CuTi₂Te₄ in Fd-3m; r2SCAN+rVV10; electrons per atom (filled shells, Cu 3d): 9.8; band centre from the Fermi level (filled shells, Cu 3d): -2.81 eV; electrons per atom (filled shells, Ti 3d): 2.8; band centre from the Fermi level (filled shells, Ti 3d): -2.18 eV; electrons per atom (filled shells, Te 5s): 1.8; band centre from the Fermi level (filled shells, Te 5s): -11.52 eV
Tl₂UZr₂Se₆ in C2/m; r2SCAN+rVV10; electrons per atom (filled shells, Tl 6s): 1.9; band centre from the Fermi level (filled shells, Tl 6s): -5.96 eV; electrons per atom (filled shells, Tl 6p): 0.9; electrons per atom (filled shells, U 6d): 2.3; electrons per atom (filled shells, U 5f): 3.0; band centre from the Fermi level (filled shells, U 5f): -1.02 eV
Sb₄As₃Se in Pm; r2SCAN+rVV10; electrons per atom (filled shells, Sb 5s): 1.8; band centre from the Fermi level (filled shells, Sb 5s): -9.37 eV; electrons per atom (filled shells, Sb 5p): 2.9; band centre from the Fermi level (filled shells, Sb 5p): -3.99 eV; electrons per atom (filled shells, As 4s): 1.8; band centre from the Fermi level (filled shells, As 4s): -11.31 eV
Y₂Co₂Ru in C2/c; DFT-r2SCAN; electrons per atom (filled shells, Y 4d): 2.1; band centre from the Fermi level (filled shells, Y 4d): -2.18 eV; electrons per atom (filled shells, Co 3d): 7.8; band centre from the Fermi level (filled shells, Co 3d): -2.28 eV; electrons per atom (filled shells, Ru 4d): 7.5; band centre from the Fermi level (filled shells, Ru 4d): -2.33 eV
Ba₃Ti₃O₆(BO₃)₂ in P-62m; DFT-r2SCAN; electrons per atom (filled shells, Ba 5p): 5.9; band centre from the valence band top (filled shells, Ba 5p): -10.80 eV; electrons per atom (filled shells, Ti 3d): 2.0; band centre from the valence band top (filled shells, Ti 3d): -3.17 eV; electrons per atom (filled shells, B 2p): 1.1; band centre from the valence band top (filled shells, B 2p): -4.66 eV
SrY4Ag5 in P4/mmm; DFT-r2SCAN; electrons per atom (filled shells, Y 4d): 2.2; band centre from the Fermi level (filled shells, Y 4d): -1.86 eV; electrons per atom (filled shells, Ag 4d): 9.8; band centre from the Fermi level (filled shells, Ag 4d): -5.16 eV
BaCu2SnS4 in P3121; DFT-r2SCAN; electrons per atom (filled shells, Sn 5p): 2.0; electrons per atom (filled shells, S 3p): 4.9; band centre from the valence band top (filled shells, S 3p): -3.56 eV
RuPtAg in P4/nmm; DFT-r2SCAN; electrons per atom (filled shells, Ru 4d): 7.1; band centre from the Fermi level (filled shells, Ru 4d): -3.13 eV; electrons per atom (filled shells, Pt 5d): 9.0; band centre from the Fermi level (filled shells, Pt 5d): -3.34 eV; electrons per atom (filled shells, Ag 4d): 9.9; band centre from the Fermi level (filled shells, Ag 4d): -4.64 eV